When F$_2$SSeZn$_2$ in P1 is calculated with r²SCAN+D3(BJ) (remark: doubtful: it includes the strain energy of another functional's geometry), the mixing enthalpy with respect to C2 ZnSeF and C2 ZnSF is 2.380 meV atom⁻¹.